According to optB88-vdW, Ga at the Sn position in Pt1 Sn1 Te4 (P2/m, #10) (on 1 of 4 sublattice sites) has a DOS within ~0.4 eV of EF of 0.369 states/eV per atom.
At the LAK level, P substituting for C (site 3 of 5) in TaSi4C5 (P3m1) (1 in 20) shows a DOS within ~0.4 eV of EF of 0.143 states/eV per atom.
At the PBE level, Ba2 Na1 O6 Os1 (Fm-3m, #225) (remark: doubtful) shows a DOS within ~0.4 eV of EF of 0.408 states/eV per atom, a spin polarization near the Fermi level of 18.00 % and a maximum atom-resolved spin moment of 0.135 Bohr magnetons.
At the PBEsol level, a neutral Ti monovacancy in N3 Ti1 Zr2 (P2/m, #10) (24-atom supercell) shows a DOS within ~0.4 eV of EF of 0.308 states/eV per atom.